Relaxed structures from a DFT study of self-trapped holes (a peroxide at charge +2) in amorphous Ga-Zn oxide (Ga:Zn = 2:1)

They can include metastable forms and reference structures, such as a clean host or a free molecule. Learned potentials proposed many of the starting structures, and made any amorphous part.

A periodic cell (Ga48O96Zn24, charge +2), relaxed in r2SCAN:
168
Lattice="12.7984 0 0 0 12.7984 0 0 0 12.7984" pbc="T T T"
Ga 6.624 0.446 0.043
Ga 8.27 3.288 0.088
O 7.705 9.317 0.118
O 0.469 0.37 0.171
Ga 12.582 4.665 0.209
O 10.451 1.404 0.458
O 6.609 4.221 0.455
Zn 12.54 7.91 0.841
O 5.343 11.199 0.752
O 9.032 6.568 0.92
Ga 9.765 12.528 0.86
Ga 3.505 1.481 1.01
O 9.796 4.018 0.989
Ga 4.584 7.54 1.048
O 5.378 1.458 1.115
Zn 3.034 4.652 1.151
Zn 7.194 5.939 1.235
O 7.927 12.608 1.224
O 12.473 3.087 1.347
Zn 9.055 8.523 1.354
Ga 6.546 9.974 1.428
O 12.089 6.014 1.54
O 2.504 2.862 1.712
O 10.954 8.923 1.678
Ga 10.741 2.674 1.806
Ga 6.03 3.051 1.838
O 2.841 0.061 1.938
O 3.863 6.18 2.03
Zn 0.985 12.53 2.008
O 7.778 2.601 2.108
Zn 10.27 5.57 2.151
O 5.661 8.526 2.217
O 1.057 7.871 2.308
Zn 4.117 11.554 2.29
O 10.744 12.104 2.377
O 0.548 10.718 2.51
Ga 11.529 10.465 2.558
Ga 1.024 2.893 2.773
O 7.619 10.497 2.851
O 4.792 3.773 2.969
O 3.463 9.845 2.961
Ga 7.261 12.303 2.96
O 6.692 5.821 3.058
Ga 1.693 9.38 3.119
O 0.309 1.198 3.223
Ga 0.453 6.332 3.183
O 8.646 8.057 3.412
O 10.317 2.247 3.507
O 0.479 4.472 3.496
O 5.494 12.342 3.474
Ga 4.9 5.712 3.56
Zn 10.549 8.115 3.648
Ga 8.479 2.383 3.791
Ga 4.778 8.962 3.918
Zn 10.962 0.47 4
O 9.593 5.353 3.966
O 8.294 0.499 4.067
Ga 8.037 6.384 4.141
O 11.048 9.864 4.24
O 11.832 6.919 4.284
Ga 4.014 3.224 4.598
O 4.548 7.3 4.615
Zn 7.687 9.399 4.577
O 0.079 0.873 4.663
O 2.177 2.946 4.67
O 1.591 6.278 4.767
O 7.669 3.38 5.038
O 1.764 9.223 4.961
O 2.805 12.411 4.985
Ga 4.608 12.768 5.016
O 5.832 9.862 5.097
O 5.023 1.812 5.186
Ga 1.125 4.524 5.335
O 4.425 4.903 5.254
Ga 10.93 5.635 5.252
Zn 1.851 1.176 5.63
O 7.475 7.003 5.721
O 10.543 12.232 5.671
Zn 8.438 12.42 5.75
O 12.077 4.402 5.937
Ga 1.489 7.712 5.912
Ga 11.241 10.472 5.904
Zn 2.019 10.915 5.864
Ga 6.612 2.464 6.154
Ga 4.279 6.473 6.293
O 7.991 10.615 6.32
O 0.105 10.681 6.587
O 10.18 6.612 6.678
O 5.108 12.291 6.717
O 7.599 1.008 6.815
Ga 6.062 10.705 6.845
O 1.821 4.581 7.089
O 2.829 7.238 7.127
Ga 11.089 0.233 7.241
Ga 8.366 6.526 7.204
O 0.194 7.519 7.234
O 10.398 1.911 7.263
O 10.383 9.562 7.268
O 2.681 1.663 7.36
Zn 11.44 3.493 7.461
Ga 11.253 7.901 7.544
O 5.619 2.996 7.568
Zn 4.598 1.264 7.709
O 5.471 6.41 7.715
O 5.027 9.368 7.783
O 2.384 10.86 7.862
O 12.723 0.086 8
Ga 8.82 1.327 8.115
Ga 8.754 10.705 8.15
Ga 2.029 3.152 8.178
O 8.026 5.074 8.247
Zn 1.478 6.211 8.176
Ga 0.627 11.145 8.291
O 9.642 12.386 8.301
Zn 6.02 4.667 8.442
O 7.949 7.996 8.366
Ga 6.046 7.972 8.504
O 6.933 11.206 8.56
O 0.189 2.882 8.767
Ga 3.636 10.024 8.87
O 10.726 4.35 9.083
O 10.967 7.634 9.339
O 8.332 2.423 9.414
Ga 0.194 1.167 9.484
O 5.25 0.981 9.625
Ga 8.94 4.157 9.551
Ga 9.285 8.242 9.719
O 2.777 3.376 9.848
O 0.773 5.579 9.882
O 9.182 10.067 9.889
Ga 5.902 12.018 9.863
O 2.629 8.82 9.969
O 0.026 10.625 9.96
O 1.762 0.534 10.118
Ga 12.244 4.242 10.085
O 4.421 10.991 10.234
Zn 6.579 2.334 10.313
O 6.109 4.213 10.313
O 5.651 8.152 10.284
Zn 3.51 1.664 10.411
O 11.655 0.681 10.64
Zn 12.369 7.056 10.605
O 3.813 6 10.807
Zn 11.263 11.55 10.798
Ga 3.909 7.787 10.891
O 8.741 7.284 11.144
Ga 1.247 9.631 11.05
Ga 2.54 4.691 11.162
O 8.807 4.419 11.387
O 6.886 12.051 11.415
O 12.487 3.233 11.596
Zn 8.344 10.773 11.563
O 11.446 5.667 11.708
Zn 6.975 7.891 11.678
Ga 5.351 4.931 11.79
O 0.228 8.358 11.839
Ga 1.839 12.658 11.839
O 7.467 1.879 12.031
Ga 9.642 5.919 12.042
O 3.416 0.788 12.118
O 2.13 10.868 12.072
Zn 4.107 10.585 12.16
Ga 12.037 1.557 12.265
O 10.053 11.389 12.263
O 3.923 3.912 12.359
O 3.862 8.599 12.553
O 1.53 5.139 12.667
O 5.866 6.631 12.72

A periodic cell (Ga48O96Zn24, charge +2), relaxed in HSE06:
168
Lattice="12.7984 0 0 0 12.7984 0 0 0 12.7984" pbc="T T T"
Ga 6.655 0.473 0.042
Ga 8.272 3.307 0.078
O 7.703 9.314 0.125
O 0.471 0.372 0.165
Ga 12.578 4.673 0.202
O 10.466 1.391 0.463
O 6.613 4.223 0.454
Zn 12.547 7.915 0.846
O 5.33 11.162 0.763
O 9.03 6.566 0.912
Ga 9.773 12.524 0.867
Ga 3.51 1.471 1.016
O 9.791 4.006 0.989
Ga 4.583 7.529 1.048
O 5.385 1.461 1.098
Zn 3.033 4.644 1.149
Zn 7.191 5.937 1.237
O 7.934 12.606 1.226
O 12.466 3.093 1.34
Zn 9.062 8.518 1.355
Ga 6.54 9.958 1.429
O 12.094 6.012 1.538
O 2.515 2.853 1.721
O 10.958 8.93 1.685
Ga 10.737 2.667 1.798
Ga 6.033 3.05 1.83
O 2.851 0.05 1.933
O 3.869 6.172 2.03
Zn 0.996 12.524 2.001
O 7.773 2.594 2.102
Zn 10.27 5.564 2.138
O 5.649 8.518 2.218
O 1.06 7.868 2.317
Zn 4.121 11.54 2.297
O 10.749 12.095 2.38
O 0.554 10.709 2.501
Ga 11.54 10.465 2.563
Ga 1.021 2.895 2.754
O 7.602 10.493 2.85
O 4.807 3.77 2.969
O 3.46 9.838 2.988
Ga 7.253 12.295 2.955
O 6.693 5.832 3.061
Ga 1.692 9.376 3.128
O 0.334 1.201 3.22
Ga 0.446 6.331 3.183
O 8.652 8.059 3.42
O 10.309 2.23 3.491
O 0.504 4.473 3.483
O 5.493 12.343 3.477
Ga 4.905 5.711 3.558
Zn 10.553 8.136 3.66
Ga 8.474 2.362 3.777
Ga 4.78 8.953 3.922
Zn 10.968 0.465 4.005
O 9.596 5.361 3.958
O 8.284 0.484 4.062
Ga 8.043 6.384 4.137
O 11.078 9.874 4.249
O 11.82 6.909 4.272
O 0.086 0.889 4.623
Ga 4.016 3.229 4.59
O 4.547 7.295 4.614
Zn 7.677 9.398 4.579
O 2.184 2.954 4.676
O 1.572 6.278 4.771
O 7.673 3.361 5.022
O 1.739 9.226 4.967
O 2.809 12.412 5.005
Ga 4.606 12.775 5.012
O 5.829 9.848 5.106
O 5.018 1.817 5.181
O 4.419 4.906 5.243
Ga 10.927 5.632 5.245
Ga 1.123 4.521 5.327
Zn 1.865 1.188 5.621
O 7.485 6.984 5.719
O 10.552 12.231 5.683
Zn 8.447 12.425 5.754
O 12.07 4.394 5.919
Ga 1.484 7.71 5.91
Ga 11.252 10.472 5.916
Zn 2.021 10.909 5.882
Ga 6.614 2.461 6.14
Ga 4.275 6.469 6.287
O 7.979 10.626 6.339
O 0.104 10.7 6.608
O 10.182 6.6 6.676
O 5.116 12.299 6.705
O 7.611 1.022 6.807
Ga 6.056 10.712 6.849
O 1.801 4.574 7.088
O 2.824 7.229 7.113
Ga 8.37 6.517 7.201
O 0.186 7.52 7.224
Ga 11.083 0.226 7.256
O 10.406 1.904 7.268
O 10.385 9.548 7.252
O 2.68 1.672 7.368
Zn 11.443 3.492 7.455
Ga 11.246 7.896 7.538
O 5.63 2.996 7.554
Zn 4.603 1.271 7.704
O 5.463 6.41 7.708
O 5.034 9.377 7.797
O 2.384 10.856 7.881
O 12.705 0.079 8.027
Ga 8.823 1.339 8.108
Ga 2.026 3.156 8.181
O 8.036 5.07 8.247
Zn 1.459 6.207 8.161
Ga 8.721 10.732 8.162
Ga 0.633 11.151 8.308
O 9.627 12.395 8.298
Zn 6.03 4.666 8.436
O 7.938 7.973 8.363
Ga 6.04 7.965 8.499
O 6.912 11.237 8.565
O 0.191 2.878 8.771
Ga 3.643 10.028 8.883
O 10.732 4.344 9.083
O 10.954 7.645 9.331
O 8.34 2.429 9.408
Ga 0.195 1.17 9.491
Ga 8.95 4.158 9.549
O 5.244 0.99 9.631
Ga 9.272 8.245 9.703
O 2.762 3.379 9.852
O 0.75 5.588 9.871
O 9.134 10.059 9.876
Ga 5.893 12.032 9.88
O 2.639 8.826 9.98
O 0.038 10.629 9.976
O 1.756 0.531 10.122
Ga 12.252 4.239 10.078
O 4.426 10.992 10.243
Zn 6.586 2.343 10.304
O 6.104 4.218 10.312
O 5.646 8.142 10.278
Zn 3.499 1.662 10.409
Zn 12.354 7.059 10.604
O 11.666 0.694 10.654
O 3.811 5.999 10.807
Zn 11.301 11.571 10.838
Ga 3.911 7.78 10.89
O 8.742 7.298 11.139
Ga 1.253 9.627 11.058
Ga 2.555 4.685 11.17
O 8.81 4.435 11.38
O 6.881 12.065 11.428
O 12.472 3.244 11.595
Zn 8.344 10.779 11.569
O 11.437 5.679 11.719
Zn 6.973 7.89 11.674
Ga 5.355 4.937 11.786
O 0.229 8.359 11.838
Ga 1.84 12.658 11.839
O 7.486 1.895 12.025
Ga 9.638 5.935 12.032
O 3.395 0.807 12.123
O 2.128 10.87 12.072
Zn 4.101 10.567 12.165
Ga 12.046 1.57 12.274
O 10.055 11.391 12.268
O 3.934 3.923 12.358
O 3.858 8.578 12.553
O 1.529 5.121 12.659
O 5.866 6.628 12.718

A periodic cell (Ga48O96Zn24, charge +1, net moment 1 μB), relaxed in HSE06:
168
Lattice="12.7984 0 0 0 12.7984 0 0 0 12.7984" pbc="T T T"
Ga 6.641 0.47 0.009
O 0.451 0.399 0.081
Ga 12.55 4.715 0.168
O 7.655 9.253 0.153
O 10.379 1.448 0.413
O 6.649 4.158 0.461
Ga 3.621 1.922 0.667
O 5.264 11.104 0.756
Ga 9.73 12.539 0.804
O 9.023 6.572 0.913
Zn 12.555 7.932 0.863
O 9.736 4.043 0.961
O 5.401 1.472 1.072
Ga 4.602 7.482 1.058
O 12.361 3.096 1.235
Zn 2.965 4.693 1.163
Zn 7.214 5.876 1.233
O 7.879 12.604 1.218
Zn 9.059 8.514 1.38
Ga 6.494 9.937 1.441
O 12.096 6.005 1.54
O 2.84 0.146 1.713
O 2.49 2.889 1.734
O 10.954 8.927 1.687
Ga 10.632 2.669 1.779
Ga 6.105 3.011 1.884
Zn 0.848 12.554 1.902
Zn 10.273 5.579 2.135
O 3.87 6.145 2.052
O 7.831 2.554 2.15
O 5.619 8.499 2.24
Zn 4.097 11.596 2.244
O 10.771 12.107 2.216
O 1.085 7.844 2.318
O 0.553 10.706 2.449
Ga 11.509 10.516 2.539
Ga 0.92 2.806 2.625
O 7.557 10.504 2.843
Ga 7.209 12.311 2.94
O 4.867 3.742 2.999
O 3.446 9.907 2.997
O 0.365 1.154 3.077
O 6.709 5.836 3.052
Ga 1.679 9.383 3.103
Ga 0.464 6.287 3.17
O 0.548 4.407 3.426
O 5.428 12.369 3.43
O 10.34 2.278 3.51
O 8.663 8.082 3.467
Ga 4.93 5.697 3.57
Zn 10.586 8.176 3.674
Ga 8.509 2.305 3.834
O 9.607 5.382 3.944
Ga 4.752 8.969 3.923
O 8.144 0.488 4.111
Ga 8.052 6.394 4.139
Zn 11.627 0.99 4.195
O 11.844 6.915 4.243
O 11.069 9.924 4.235
Ga 4.092 3.219 4.638
O 4.539 7.302 4.609
Zn 7.691 9.451 4.571
O 2.287 2.966 4.765
O 1.581 6.228 4.75
O 1.762 9.211 4.94
O 2.794 12.491 4.931
Ga 4.603 0.012 5
O 7.781 3.321 5.112
O 5.837 9.853 5.093
O 5.113 1.814 5.228
Ga 10.946 5.651 5.225
Ga 1.162 4.449 5.294
O 4.493 4.91 5.262
Zn 1.836 1.229 5.684
O 7.428 6.863 5.734
O 10.6 12.303 5.701
Zn 8.617 12.424 5.733
O 12.727 1.388 5.785
Zn 2.059 10.942 5.814
O 12.099 4.427 5.88
Ga 1.501 7.685 5.863
Ga 11.257 10.552 5.907
Ga 6.744 2.38 6.216
Ga 4.303 6.467 6.288
O 7.993 10.637 6.376
O 0.154 10.857 6.475
O 10.184 6.608 6.645
O 5.093 12.275 6.674
Ga 6.041 10.7 6.833
Ga 11.624 0.497 6.891
O 7.724 0.929 6.874
O 1.793 4.555 7.102
O 2.832 7.22 7.082
Ga 8.387 6.448 7.179
O 0.199 7.504 7.191
O 10.459 9.549 7.221
O 10.489 1.835 7.413
Zn 11.51 3.427 7.356
O 2.765 1.646 7.45
Ga 11.261 7.91 7.513
O 5.747 2.923 7.623
Zn 4.658 1.241 7.69
O 5.428 6.355 7.753
O 5.056 9.305 7.769
O 2.421 10.763 7.79
Zn 1.45 6.204 8.111
Ga 8.958 1.209 8.181
Ga 2.051 3.13 8.179
Ga 8.616 10.753 8.225
O 8.051 5.03 8.261
O 7.938 7.894 8.325
Ga 0.64 10.998 8.258
O 12.512 12.631 8.319
Zn 6.055 4.633 8.465
Ga 6.061 7.913 8.491
O 6.805 11.215 8.562
O 0.224 2.82 8.742
O 9.537 12.31 8.69
Ga 3.625 9.911 8.833
O 10.788 4.353 9.006
O 10.93 7.585 9.296
O 8.384 2.389 9.392
Ga 0.148 1.122 9.517
Ga 9.024 4.098 9.498
O 5.204 0.955 9.643
Ga 9.245 8.171 9.676
O 0.158 10.263 9.803
O 2.744 3.377 9.886
O 0.817 5.546 9.884
O 8.932 9.94 9.883
Ga 5.801 11.991 9.883
Ga 12.285 4.17 9.993
O 2.714 8.677 9.964
O 1.733 0.516 10.12
Zn 6.605 2.299 10.212
O 4.359 10.915 10.21
Zn 3.439 1.589 10.334
O 6.034 4.145 10.341
O 5.673 8.029 10.279
Zn 10.448 12.21 10.407
Zn 12.295 7.091 10.606
O 11.556 0.953 10.671
Ga 3.959 7.675 10.913
Ga 2.319 4.769 11.035
O 3.795 5.876 11.019
Ga 1.279 9.528 11.007
O 8.733 7.242 11.132
O 8.841 4.397 11.328
O 6.768 12.016 11.437
O 12.568 3.308 11.56
Zn 8.2 10.678 11.585
O 11.42 5.705 11.719
Zn 6.973 7.791 11.697
Ga 1.795 12.588 11.8
Ga 5.296 4.781 11.855
O 0.344 8.227 11.87
O 7.501 1.852 11.964
Ga 9.625 5.9 12.04
O 3.376 0.73 12.115
Zn 4.074 10.497 12.131
O 2.107 10.811 12.06
O 9.833 11.559 12.081
Ga 12.039 1.671 12.324
O 3.969 3.662 12.544
O 3.893 8.521 12.551
O 1.53 5.123 12.663
O 5.855 6.541 12.746
Ga 8.29 3.27 12.788
